DFT results

At the GGA-PBEsol level, orthorhombic Y$_2$Mn$_3$NiGe$_4$ (space group C222, #21) shows an energy of mixing from YMn2Ge2 and YNi2Ge2 in the I4/mmm structure of 25.11 meV/atom, a Poisson's ratio (Hill average) of 0.283, a longitudinal speed of sound in a polycrystal of 5.386 km/s, a transverse speed of sound in a polycrystal of 2.961 km/s and an elastic Debye temperature of 390.1 K.